Calculated properties

r²SCAN run on N dopant at the O site of amorphous In-Ga-O with cation ratio In:Ga = 1:5, charge +1, as N bonded to an O, with O bonded to Ga at 1.92 Å, Ga at 1.98 Å, and N bonded to Ga at 1.90 Å, Ga at 2.06 Å, In at 2.20 Å (remark: a learned potential made the glass) finished: O-N bond length = 1.501 Å, highest harmonic wavenumber of the defect's atoms, with the host held = 841 cm-1, Bader charge of that O = -0.91 e, Bader charge of that N = -0.89 e
r²SCAN run on one additional Ca atom in normal-density a-SiO2 (bond-switching model), charge +2, mean over cells (remark: the glass is a bond-switching model) finished: Bader charge of Ca (at the transition state of migration) = 1.77 e, net spin moment (at the transition state of migration) = 0 μB, distance from Ca to its nearest atom (at the transition state of migration) = 2.39 Å, strain energy of the glass (at the transition state of migration) = 1.41 eV
PBEsol on HSE06 geometries run on α-quartz SiO2 [P3_221], As_Si-Al_Si complex, charge +1, spin 1/2, about C1 symmetry, nucleus: O with 1 Si at 1.60 Å and 1 Al at 1.68 Å, 2.77 Å from the atom with the most spin (remark: HSE06, which gave the structure, may spread the hole too far) finished: isotropic ¹⁷O hyperfine coupling a = -2.60 MHz, axial ¹⁷O hyperfine coupling b (A∥ = a + 2b) = -18.5 MHz, quadrupole coupling eQVzz/h of ¹⁷O = -2.76 MHz, net spin on the atom (in its Voronoi cell) = 0.121 electrons
r2SCAN ΔSCF on r2SCAN+rVV10 geometries run on gaseous 2,3-dimethyl-1,3-butadiene (dmbd), C atom (bonded to 3 H and C; one of 2 alike), isolated molecule finished: core-level C 1s binding energy (from the vacuum level, calibrated to one measured line) = 290.62 eV, core-level C 1s binding-energy shift (relative to C bonded to 4 H in gaseous CH4) = -0.22 eV, initial-state part of the C 1s shift (relative to C bonded to 4 H in gaseous CH4) = 0.40 eV, final-state (screening) part of the C 1s shift (relative to C bonded to 4 H in gaseous CH4) = -0.62 eV
transition-state theory on HSE06-D3(BJ)//r2SCAN+rVV10 run on a-Si3N4 surface bearing 4.3 NH2 groups and 4.3 NH groups per nm², reaction N-H* + HfCl4 → N-HfCl3* + HCl at a full inhibitor layer of methanesulfonic acid (bound by MeSO3H + NH2* → CH3SO3* + NH3; 3.4 per nm²), less one molecule per cell,, 1.16 nm² cell, gas at 10 Pa (remark: not checked against measurements; its edge-sharing tetrahedra may be unusually reactive; one patch of a glass that a learned potential made; the slab has a lower form; with estimated vibrations) finished: Arrhenius activation energy of desorption of the gaseous product (250 °C) = 0.42 eV, log10 of the rate constant of desorption of the gaseous product in s⁻¹ (250 °C) = 11.7
PBE0-D3(BJ) run on gas-phase reaction AlH2(NMe2) → AlH3 + MeN=CH2 (remark: not checked against measurements; the saddle lies below the separated products) finished: activation enthalpy at 298 K (one step) = 154.6 kJ/mol, activation entropy at 298 K and 1 bar (one step) = 7 J/(mol K)
r2SCAN+rVV10 run on tetragonal Hf0.5Zr0.5O2 in P42/nmc with Gd at 6.25% and Ge at 3.12% of the cation sites and O vacancies at 1.56% of the O sites for charge neutrality, stress-free, one quasi-random Zr15Hf14Gd2GeO63 cell finished: effective coordination number of Ge = 4.0, mean bond length of Ge = 1.786 Å, effective coordination number of O = 3.3, mean bond length of O = 2.133 Å
scalar-relativistic r2SCAN run on Te + W system (two neutral atoms in free space), lowest electronic state found finished: highest occupied orbital energy (1.5 Å apart) = -3.89 eV, highest occupied orbital energy (1.6 Å apart) = -4.80 eV, highest occupied orbital energy (1.8 Å apart) = -4.70 eV, highest occupied orbital energy (2 Å apart) = -4.72 eV, highest occupied orbital energy (2.2 Å apart) = -4.05 eV, highest occupied orbital energy (2.4 Å apart) = -4.31 eV
ωB97X-D3(BJ) run on gas-phase transition state leading from HfI4 and cyclic OSiH2OSiH2OSiH2OSiH2 to Hf(OSiH2OSiH2OSiH2OSiH2I)I3, singlet path; second reactant: a molecular model of a siloxane ring of four Si; surface modeled: silica (remark: another of the model's groups binds in the highest saddle, which may lie too low) finished: Si-I distance (forming bond) = 2.62 Å, Si-I Mayer bond order (forming bond) = 0.81
HSE06 run on cubic diamond (C), Mg_C-As_C complex, in its lowest form at each charge finished: transition level above valence band (0/-1) = 3.26 eV, pressure coefficient of the transition level's height above the valence band (0/-1) = 8 meV/GPa, pressure coefficient of the transition level's depth below the conduction band (0/-1) = -3 meV/GPa
RPBE//rev-vdW-DF2 run on reaction Ru(EtCp)(dmpd)* → Ru(dmpd)* + (EtCp)* on Ru(0001), dmpd: 2,4-dimethylpentadienyl (remark: a lower path, on which other bonds change too, may exist; DFT didn't follow the whole path; the saddle is mainly another motion than the bond's breaking) finished: energy of the transition state relative to the gas-phase reactant = 1.80 eV
ωB97M-V//ωB97X-D3(BJ) run on gaseous SnCl⁻, triplet, anion of: tin monochloride (remark: the singlet is spin-contaminated, so the true gap is probably about twice this) finished: electronic energy of the singlet relative to the triplet = 0.18 eV
r2SCAN+rVV10//rev-vdW-DF2 run on surface step SiClI(ads) → SiI(ads) + Cl(ads) on CsCl-structured RuSi(110) with mixed Ru/Si termination (remark: the same calculation in rev-vdW-DF2 missed its lab check) finished: activation barrier from the adsorbed reactant = 0.57 eV
r²SCAN run on HfZrO4 [Pc], Ga on Hf's site next to interstitial H, polar orthorhombic phase, Hf and Zr in alternate (001) planes, charge -2 (remark: such values missed their lab check) finished: initial-state O 1s binding-energy shift from the perfect crystal (one atom 3.1 Å from the defect's centre) = -0.25 eV, initial-state O 1s binding-energy shift from the perfect crystal (one atom 3.3 Å from the defect's centre, the 3rd highest in value of 3 sorts there) = -0.47 eV, initial-state O 1s binding-energy shift from the perfect crystal (one atom 3.3 Å from the defect's centre, the 2nd highest in value of 3 sorts there) = -0.38 eV, initial-state O 1s binding-energy shift from the perfect crystal (one atom 3.3 Å from the defect's centre, the highest in value of 3 sorts there) = -0.06 eV, initial-state O 1s binding-energy shift from the perfect crystal (one atom 3.4 Å from the defect's centre) = -0.50 eV, initial-state O 1s binding-energy shift from the perfect crystal (one atom 3.5 Å from the defect's centre) = -0.82 eV
r2SCAN+rVV10 run on free-standing wz-ZnO(11-20) (bulk space group P6_3mc, thickness of 10 cation layers), with 1 HCl taken up on each face per 29 Å² cell (remark: not checked against measurements; sensitive to the arrangement of H; the k-mesh can miss a band edge) finished: ionisation energy (mean of both faces) = 7.14 eV, electron affinity (mean of both faces) = 5.64 eV, computed band gap (counting any surface states) = 1.50 eV
ωB97M-V//ωB97X-D3(BJ) run on gas-phase dissociative electron attachment e⁻ + acnac → CH3C(O)CHC(CH3)N⁻ + CH3, parent molecule: the neutral radical of the 4-methylamino-3-penten-2-onato ligand (remark: not checked against measurements) finished: thermochemical threshold energy at 0 K = 0.84 eV
harmonic transition-state theory on RPBE//rev-vdW-DF2 run on SiFI3* ⟶ SiFI2* + I* at the Si-terminated (011) facet of IrSi (lattice constants b < a < c) (remark: no saddle, as the path falls straight to the products; the reactant is unbound in this method, so this means little) finished: log10 of the forward rate constant in s⁻¹ (200 °C) = 12.4, log10 of the forward rate constant in s⁻¹ (300 °C) = 12.4, log10 of the forward rate constant in s⁻¹ (400 °C) = 12.3
LAK on r2SCAN geometries run on amorphous InGaZnO4, In atom (neighbours O at 2.02, 2.07, 2.14, 2.18 and 2.28 Å; nearest metal Zn at 3.03 Å; 2.74 Å from the defect) at an O vacancy holding one H (charge 0; as H on metal; the missing O was bonded to 2 In and 1 Ga; nearest metals Ga at 2.1 Å, Ga at 2.3 Å, In at 2.5 Å, In at 2.7 Å and In at 3.4 Å) (remark: not checked against measurements; a learned potential made the glass; it may ionize in a larger cell; the isotropic part lacks core polarization; this form is never the stable one in HSE06) finished: isotropic ¹¹⁵In hyperfine coupling = 191 MHz, principal ¹¹⁵In hyperfine value (smallest in size) = 188 MHz, principal ¹¹⁵In hyperfine value (middle in size) = 188 MHz, principal ¹¹⁵In hyperfine value (largest in size) = 198 MHz
RPBE//rev-vdW-DF2 run on reaction C6H6* → cyclo[CCHCHCHCHCH]* + H* on Si-terminated tetragonal WSi2(112) (remark: the reactant is unbound in this method, so this means little) finished: activation barrier from the adsorbed reactant = 0.95 eV
HSE06 run on an adatom of F on free-standing monolayer SnS (puckered) (remark: one charge is never the lowest in HSE06 (negative U); such values missed their lab check) finished: transition level above valence band (+1/0) = 1.11 eV, transition level below conduction band (+1/0) = 1.12 eV, transition level relative to the vacuum level (+1/0) = -4.10 eV, transition level above valence band (0/-1) = 0.76 eV, transition level below conduction band (0/-1) = 1.48 eV, transition level relative to the vacuum level (0/-1) = -4.46 eV
ωB97M-V//ωB97X-D3(BJ) run on gas-phase dissociative ionization e⁻ + IrCp(C2Me2) → Ir(C2Me2) + Cp⁺ + 2 e⁻, C2Me2: 2-butyne (remark: not checked against measurements) finished: thermochemical threshold energy at 0 K = 13.25 eV
optB88-vdW//rev-vdW-DF2 run on cyclo[CH2CH2CHCHCH] adsorbed on Ni/Si-terminated NiSi(111) (remark: the same calculation in rev-vdW-DF2 missed its lab check) finished: formation energy (against CH4(g) and H2(g)) = 3.09 eV
RPBE-D3//r2SCAN+rVV10 run on 1,3-dimethylimidazol-2-ylidene adsorbed on hydroxylated anatase TiO2(001), with 4.7 terminal OH per nm², coverage 0.78 per nm², intact (remark: not checked against measurements; the real surface's reconstruction is left out; at best metastable, as a reacted form is lower in r2SCAN+rVV10) finished: adsorption energy (negative if bound) = -1.44 eV
RPBE run on rock-salt TiC [Fm-3m], point defect Ru_Ti (remark: not checked against measurements) finished: isotropic principal value of the elastic dipole (positive if it expands the crystal) = -2.1 eV
r2SCAN+rVV10 run on wurtzite-structure Al0.75Sc0.25N with 8.33% of its cation sites occupied by La, (0001) film at 0% biaxial strain, one quasi-random Al32Sc12La4N48 cell, single domain (remark: not checked against measurements) finished: elastic constant C11 = 270 GPa, elastic constant C12 = 142 GPa, elastic constant C13 = 118 GPa, elastic constant C33 = 234 GPa, elastic constant C44 = 82 GPa
RPBE//rev-vdW-DF2 run on Br loss from SiBr3CH3* to give SiBr2CH3* and Br* on Si-terminated C49-TiSi2(021) (a axis shortest, b axis longest) (remark: not checked against measurements) finished: reaction energy (each species adsorbed separately) = -0.64 eV
ωB97M-V//ωB97X-D3(BJ) run on gas-phase dissociative ionization e⁻ + AsMe2Ph → AsMe2⁺ + Ph + 2 e⁻ (remark: not checked against measurements) finished: thermochemical threshold energy at 0 K = 10.99 eV
HSE06 run on wurtzite GaN [P6_3mc], Va_N-Va_Ga complex, charge +2, spin 1, about Cs symmetry, nucleus: N with 3 Ga at 1.92 to 1.93 Å, with the most spin, mean of 2 alike finished: net p spin on the atom (in its PAW sphere) = 0.528 electrons
HSE06 on r2SCAN geometries run on a-Ga-Zn-O (cation ratio Ga:Zn = 1:5), interstitial H (charge 0; as H on metal; nearest metals Zn at 1.8 Å, Zn at 1.8 Å, Zn at 2.6 Å, Zn at 2.7 Å and Zn at 3.1 Å) (remark: not checked against measurements; a learned potential made the glass; the structure isn't a minimum in HSE06; this form is never the stable one in HSE06) finished: standard deviation of the whole ESR pattern from In, Ga and H hyperfine splittings = 14.2 mT, standard deviation of the whole ESR pattern from In, Ga and H hyperfine splittings (without the nucleus that adds most) = 0.7 mT, participation ratio of the spin (as a share of a cell of about 150 atoms) = 0.049
rev-vdW-DF2 run on 2-atom molybdenum cluster adsorbed on the hydrogen-passivated Si0.5Ge0.5(100)-(2×1) surface (one H on every dimer atom), lowest form found, including any reaction with the surface (remark: the same calculation in r2SCAN+rVV10 missed its lab check; an atom lies within the surface; includes the cost of raising sunken adatoms to the surface; it reacts with the surface, and a lower structure may well be missing) finished: binding energy per atom against isolated adatoms (positive if bound) = 1.17 eV
RPBE ΔSCF on r2SCAN+rVV10 geometries run on bare RuAl(110), Si atom (bonded to 2 H and 2 N, and to 2 Ru of the surface) of intact adsorbed SiH2(NMe2)2, coverage 1.00 per nm² (remark: not checked against measurements; at best metastable, as a reacted form is lower) finished: core-level Si 2p3/2 binding-energy shift (relative to Si bonded to 2 H and 2 N in gaseous SiH2(NMe2)2, after adding the adsorbate-free surface's work function) = -1.66 eV
RPBE run on Σ19 (32-50) twin boundary in WC-type WC (remark: not checked against measurements) finished: work of separation = 3.80 J/m²